Calculated properties

WSeF$_2$ (space group Cmme)
functional: r²SCAN+U+rVV10
volumetric mass density: 7.14 g/cm³
signed distance to the hull of all other phases (positive above): 86 meV per atom

dicopper telluride (space group Pbcm), spin polarization neglected
functional: r²SCAN+rVV10
volumetric mass density: 8.23 g/cm³
cohesive energy: 3.55 eV/atom
electronic density of states at the Fermi level N(E$_F$): 0.156 per eV per atom
expt.: Cu2Te (phase not stated): density 7.27 g/cm³, cohesive energy 3.18 eV per atom (heats of formation)